Simulation summary

PBEsol ΔSCF on r2SCAN+rVV10 geometries run on dehydrated amorphous SiO2 surface exposing strained silicon atoms and bearing 1.4 free OH groups per square nanometer, C atom (bonded to 3 H and S) of intact adsorbed MeSH, coverage 0.69 × 10¹⁴ cm⁻² (remark: not checked against measurements; one small patch, and a learned potential made the glass; the surface is metastable, as it has a lower form) finished: core-level C 1s binding-energy shift (relative to C bonded to 3 H and S in gaseous MeSH) = 0.53 eV